DFT results

ScMoO4F (space group C2/m) by DFT (r2SCAN) -> specific heat at constant volume at 298 K 0.590 J g⁻¹ K⁻¹
β-SrCN2 by DFT (r2SCAN) -> specific heat at constant volume at 298 K 0.547 J g⁻¹ K⁻¹
Na2UTeO7 (space group Ama2, orthorhombic) by DFT (r2SCAN) -> specific heat at constant volume at 298 K 0.409 J g⁻¹ K⁻¹
bismuth aluminum oxide BiAlO3 (space group Pmc21, orthorhombic) by DFT (r2SCAN) -> specific heat at constant volume at 298 K 0.330 J g⁻¹ K⁻¹
Na3Sn2ClF6 (space group R-3c, rhombohedral) by DFT (r2SCAN) -> specific heat at constant volume at 298 K 0.592 J g⁻¹ K⁻¹
K2C2O4·H2O (space group C2/c, monoclinic) by DFT (r2SCAN) -> specific heat at constant volume at 298 K 0.906 J g⁻¹ K⁻¹
AgGaO2 (space group Pna21) by DFT (r2SCAN) -> specific heat at constant volume at 298 K 0.384 J g⁻¹ K⁻¹
SnGeO3 (space group C2/c, monoclinic) by DFT (r2SCAN) -> specific heat at constant volume at 298 K 0.407 J g⁻¹ K⁻¹
Ag3SbSe2S2 (space group C2, monoclinic) by r2SCAN+rVV10 -> specific heat at constant volume at 298 K 0.284 J g⁻¹ K⁻¹
KNaZnP2O7 (space group P21/c) by DFT (r2SCAN) -> specific heat at constant volume at 298 K 0.685 J g⁻¹ K⁻¹
Pd3(AsO4)2 (space group P-1, triclinic) by DFT (r2SCAN) -> specific heat at constant volume at 298 K 0.400 J g⁻¹ K⁻¹
Fe3B7O13Cl (space group R3c) by r2SCAN+U -> specific heat at constant volume at 298 K 0.669 J g⁻¹ K⁻¹
NaHoS2 (space group R-3m) by DFT (r2SCAN) -> specific heat at constant volume at 298 K 0.369 J g⁻¹ K⁻¹
PdSiF6 (space group R-3, rhombohedral) by DFT (r2SCAN) -> specific heat at constant volume at 298 K 0.608 J g⁻¹ K⁻¹
Ca2PN3 (space group Cmce, orthorhombic) by DFT (r2SCAN) -> specific heat at constant volume at 298 K 0.680 J g⁻¹ K⁻¹
zinc palladium platinum oxide ZnPdPt2O6 (space group Cmmm, orthorhombic) by DFT (r2SCAN) -> specific heat at constant volume at 298 K 0.276 J g⁻¹ K⁻¹
intermetallic SrCaSn (space group Pnma, orthorhombic) by DFT (r2SCAN) -> specific heat at constant volume at 298 K 0.295 J g⁻¹ K⁻¹
potassium scandium neptunium sulfide K2Sc2NpS6 (space group C2/m, monoclinic) by r2SCAN+rVV10 -> specific heat at constant volume at 298 K 0.423 J g⁻¹ K⁻¹
BiMnO(AsO4) (space group P-1, triclinic) by r2SCAN+U -> specific heat at constant volume at 298 K 0.368 J g⁻¹ K⁻¹
Ag3PSe4 (space group Pmn21, orthorhombic) by DFT (r2SCAN) -> specific heat at constant volume at 298 K 0.281 J g⁻¹ K⁻¹
ScV(PO4)2 (space group C2/m) by r2SCAN+U -> specific heat at constant volume at 298 K 0.672 J g⁻¹ K⁻¹
SnSiO3 (space group R-3, rhombohedral) by r2SCAN+rVV10 -> specific heat at constant volume at 298 K 0.426 J g⁻¹ K⁻¹
ordered Sb2Se1.5S1.5 (space group P21/m, monoclinic) by r2SCAN+rVV10 -> specific heat at constant volume at 298 K 0.289 J g⁻¹ K⁻¹
MgCO3 (space group P321) by DFT (r2SCAN) -> specific heat at constant volume at 298 K 0.885 J g⁻¹ K⁻¹